DFT results

With r²SCAN, we obtain for Mn2Al in No. 139 a density of 5.61 g/cm³, an energy above competing phases of 38 meV/atom, a cohesive energy of 3.54 eV/atom and a states at Fermi level of 0.77 per eV per atom.
With PBE0, we obtain for NaIn7Si4F24 in P-43m a volume of 17.2 Å³/atom.
With r²SCAN, we obtain for the (001) facet of La6Pb3N2 in No. 139 a surface energy of 0.41 J/m2.
Calculations on MnVO3 in No. 2 with r²SCAN+U yield a shear modulus of 67 GPa and a Young's modulus of 177 GPa.
Calculations on the (21-30) facet of Zr5Sn3P in No. 193 with r²SCAN yield a work function of 4.21 eV.
With r²SCAN, we obtain for Fe3GaGe2 in No. 191 an elongation of the equilibrium shape of 1.03, a flatness of the equilibrium shape of 1, a share of the equilibrium shape on its main form of face of 37 %, a mean surface energy of the equilibrium shape of 1.602 J/m², a formation energy of a 5 nm particle of 0.099 eV per atom and a sphericity of the equilibrium shape of 0.96.
Calculations on WRu3Si2 in No. 11 with r²SCAN yield a net magnetic moment of 0.00 μB/atom.
With r²SCAN, we obtain for the (001) facet of Ca2Pd3Au4 in No. 69 a surface energy of 0.96 J/m2.
Calculations on the (100) facet of MnSc2O4 in No. 227 with r²SCAN (remark: may be polar) yield a surface energy of 1.59 J/m2.
Calculations on Bi15PtV16O64 in No. 119 with r²SCAN yield a density of 6.32 g/cm³, an energy above competing phases of 33 meV/atom and a cohesive energy of 5.14 eV/atom.
Calculations on cryolite-type trisodium hexafluorochromate with r²SCAN (remark: the magnetic order is undecided) yield a net magnetic moment of 0.30 μB/atom.
Calculations on interstitial O in Sc3GaN in Pm-3m with r²SCAN yield a binding energy of one added O atom of 3.93 eV, a volume that one added O atom takes up of 5.0 Å³ and a change of the cell's net moment with one O atom added of 0.00 μB.